MgAl2GeN4 in Pm, monoclinic, As substituting for N (next to 1 Al, 1 Ge and 2 Mg), substitution level 1/16
functional: optB88-vdW
remark: doubtful: it includes the strain energy of another functional's geometry
ΔE_sub: 4.93 eV

PdBi2MnO6 in R3, rhombohedral, Cr substituting for Mn, substitution level 1/4
functional: HSE06
remark: not the ground state; doubtful: the cells may be in different spin or electronic states, so their differences needn't come from the stated change
calculated occupied-unoccupied gap: 0.000 eV
total spin magnetic moment of the cell: 13 μB

B19′ NiTi
functional: WC
average DOS within approximately ±0.2 eV of the Fermi level: 0.684 states/eV per atom
mean Fermi speed: 2.130 10⁵ m/s

Engel's salt (KMgH9C2O10), neutral H-site vacancy (site 1 of 5), 46-atom supercell, elemental reference states
functional: MS-B86bl
remark: doubtful: it includes the strain energy of another functional's geometry
defect formation energy: 2.21 eV

LaOAt, neutral At-site vacancy in a sheet, calculated in a cell of 24 atoms
functional: PBEsol
remark: doubtful
CBM depth below vacuum: 2.99 eV

CdGaSbTe in R3m, rhombohedral, Sn substituting for Ga, substitution level 1/7
functional: r²SCAN
remark: doubtful
ΔE_sub: 0.96 eV

Bi2Te2Se in P2_1/m, monoclinic, (010) surface, 6.5 Å thick film
functional: HSE06
remark: doubtful: the cell's symmetry or starting geometry may have kept it from a lower structure
VBM depth below vacuum: 5.38 eV

Fe7Pt6 in R-3m, rhombohedral, (10-11) surface, 12.2 Å thick film
functional: r²SCAN
average DOS within approximately ±0.2 eV of the Fermi level: 0.625 states/eV per atom
electron spin polarization in an energy window around E_F: -56.55 %
largest single-site spin moment (m_max): 3.297 μB

Rb2NaP in P6_3/mmc, hexagonal, (10-10) surface, 9.1 Å thick film
functional: sX-LDA
CBM depth below vacuum: 2.31 eV

Cd2As3I in C2/c, monoclinic, Se substituting for I, x_Se = 16.7%
functional: r²SCAN
remark: doubtful: the cells may differ in a second way, such as a distortion that only some of them made, so their differences needn't come from the stated change
average distance from the dopant site to its 2 nearest neighbors: 2.705 Å

InGa6P7 in Imm2, orthorhombic
functional: r²SCAN
unit-cell parameter a: 3.896 Å
unit-cell edge length b: 27.31 Å
c-axis lattice parameter: 5.519 Å

V3Cr5 in Im-3m, neutral V vacancy, 32-atom cell
functional: PBEsol
average DOS within approximately ±0.4 eV of the Fermi level: 0.888 states/eV per atom